First-principles data

[HSE06 hybrid DFT] Nb2WS4Se2, sheet: density of states within about 0.4 eV of the Fermi level = 0.512 states/eV per atom
[EAM (force field)] Ag5Cu4 (010) surface (Fmm2, No. 42), t_film = 5.9 Å: surface energy = 1.0 J/m²
[DFT-LDA] ordered SnS1.5Te0.5 (P3m1, No. 156), neutral vacant Te site, simulation box of 24 atoms: density of states within about 0.4 eV of the Fermi level = 0.306 states/eV per atom
[HSE06 hybrid DFT] Rb3AlF6 (I4/m, No. 87), neutral vacant Rb site (8-fold site), simulation box of 30 atoms: computed widest gap near the Fermi level = 8.292 eV, computed gap between filled and empty levels = 0.054 eV, net spin moment of the cell = 1 μB, largest spin moment on one atom = 0.134 μB
[r2SCAN meta-GGA] Sn5Te6 (C2/m, No. 12), P atom occupying a Te lattice site (site 1 of 2), site fraction 1/18: lattice constant a = 7.580 Å, lattice constant b = 13.17 Å, lattice constant c = 7.613 Å, mean distance from the doped site to its 5 nearest neighbours = 2.819 Å, change in volume per atom = -1.937 %
[r2SCAN meta-GGA] AgSn2Bi (010) surface (P21/m, No. 11), t_film = 13.0 Å: density of states within about 0.2 eV of the Fermi level = 0.574 states/eV per atom
[optB88-vdW] Al2GeSe (Pmmm): density of states within about 0.4 eV of the Fermi level = 0.289 states/eV per atom
[r2SCAN meta-GGA] PtPd3 (P-6m2, No. 187), Ir atom occupying a Pt lattice site, site fraction 1/9: substitution energy = 0.4 eV
[r²SCAN+D3(BJ)] TaMoS2Se2 (Pmc21): density of states within about 0.4 eV of the Fermi level = 0.456 states/eV per atom
[DFT (PBEsol)] Mg4Au3Cu (R-3m, No. 166), Pt atom occupying an Au lattice site (14-fold site), site fraction 1/12: density of states within about 0.4 eV of the Fermi level = 0.277 states/eV per atom
[r2SCAN meta-GGA] ScFeZn4 (F-43m, No. 216), neutral antisite Zn on the Fe sublattice, simulation box of 24 atoms: density of states within about 0.4 eV of the Fermi level = 0.444 states/eV per atom, spin polarisation near the Fermi level = -9.84 %, net spin moment of the cell = 3.188 μB, largest spin moment on one atom = 2.460 μB
[HSE06 hybrid DFT] Na2Tl3Br5, (100) film, about 13 Å thick (on the ordered crystal's own axes), with Cs for the outermost Tl: ionization potential = 5.2 eV
[SevenNet-0 (machine-learned potential)] CaZn2Sb2 (Amm2), Si substituting for Sb (8-fold site), 1 in 12 (remark: doubtful: it relaxed to a cell whose proportions differ from the given one's by over 8%): substitution energy = 0.9 eV
[HSE06 hybrid DFT] Y2O3, (001) film, about 13 Å thick, with Sc for the outermost Y: computed smallest direct gap = 4.959 eV
[r2SCAN meta-GGA] HfSnO4 (Cmmm, No. 65), Al atom occupying a Sn lattice site, site fraction 1/8: computed widest gap near the Fermi level = 3.135 eV, computed gap between filled and empty levels = 0.000 eV
[WC] SrClBr (Pm), neutral Br vacancy (3-fold site), 24-atom cell (remark: doubtful: a missing or small moment may come from starting with too little spin, or none): net spin moment of the cell = 0.000 μB, largest spin moment on one atom = 0.000 μB